With DFT-r2SCAN, we obtain for Sc3CoGa3Ge2 (space group P-62m, no. 189) a formation energy per atom of -0.7 eV atom⁻¹.
With DFT-r2SCAN, we obtain for Nb3GaC (space group Cmcm, no. 63) a distance between the nearest niobium and carbon atoms of 2.17 angstrom and a distance between the nearest niobium and gallium atoms of 2.65 angstrom.
With DFT-r2SCAN, we obtain for the 99Ru Mössbauer spectrum of ScRuRhAl (space group F-43m, no. 216) a Ru Mössbauer isomer shift with respect to ruthenium metal of -0.40 mm/s and a Ru Mössbauer quadrupole coupling constant e²qQ of 0.00 mm/s.
Calculations on Li2Fe(CO3)2 (space group P21/c, no. 14) with r2SCAN+U yield an electron density-of-states effective mass of 31 m0, an effective DOS N_c (T = 300 K) of 4.3e+21 cm⁻³, an energy of the next same-spin conduction band above the lowest conduction band of 0.36 eV, a m_h* of 21 m0, an effective hole mass for density of states calculations of 16 m0 and a N_v at 300 K of 1.6e+21 cm⁻³.
Calculations on Mg2Rh5P3 (space group Cmc21, no. 36) with DFT-r2SCAN yield a rhodium 4d density of states at the Fermi energy per eV per rhodium atom of 0.36 and a phosphorus 3p density of states at the Fermi energy per eV per phosphorus atom of 0.23.
With r2SCAN+U, we obtain for HoCoB5O10 (space group P21/c) an electron density-of-states effective mass of 27 m0, an effective DOS N_c (T = 300 K) of 3.5e+21 cm⁻³, an energy of the next same-spin conduction band above the lowest conduction band of 0.00 eV, an E_CBM(opposite spin) − E_CBM of 2.08 eV, a m_h* of 46 m0 and an effective hole mass for density of states calculations of 18 m0.
Calculations on C12H33F12N6NaO12Si2 (space group P-1, no. 2) with r2SCAN+rVV10 yield an elastic stiffness constant C24 of -6.0 GPa, an elastic stiffness constant C25 of 0.4 GPa, an elastic stiffness constant C26 of 5.8 GPa, an elastic stiffness constant C34 of 3.4 GPa, an elastic stiffness constant C35 of 0.5 GPa and an elastic stiffness constant C36 of 3.1 GPa.
Calculations on C4H8N10O4 (space group P21/c, no. 14) with r2SCAN+rVV10 yield a formation energy per atom of -0.3 eV atom⁻¹.
With DFT-r2SCAN, we obtain for LaAg(SeO4)2 (space group P-3m1, no. 164) an average Ag Bader charge of 0.76 e, an average La Bader charge of 2.33 e, an average Se Bader charge of 3.02 e and an average O Bader charge of -1.14 e.
Calculations on Y5Bi4Se (space group I4/m) with r2SCAN+rVV10 yield a 4d orbital population per Y atom (occupied states) of 2.0, a 6s orbital population per Bi atom (occupied states) of 1.6, a barycentre of the filled part of the Bi 6s band referenced to the Fermi energy of -11.35 eV, a 6p orbital population per Bi atom (occupied states) of 3.9, a barycentre of the filled part of the Bi 6p band referenced to the Fermi energy of -2.80 eV and a 4p orbital population per Se atom (occupied states) of 4.7.
With DFT-r2SCAN, we obtain for KNb8O14 (space group Pbam) a principal EFG component V_zz at the K site of -0.82 ×10²¹ V/m², a (V_xx − V_yy)/V_zz at the K site of 0.28, an abs(C_Q) for K of 1.20 MHz and a frequency of the uppermost K NQR line of 0.608 MHz.
With DFT-r2SCAN, we obtain for BaCuIn4 (space group Pmma) a 5p orbital population per Ba atom (occupied states) of 5.9, a barycentre of the filled part of the Ba 5p band referenced to the Fermi energy of -14.33 eV, a 3d orbital population per Cu atom (occupied states) of 9.7, a barycentre of the filled part of the Cu 3d band referenced to the Fermi energy of -3.50 eV, a 5s orbital population per In atom (occupied states) of 1.3 and a barycentre of the filled part of the In 5s band referenced to the Fermi energy of -5.24 eV.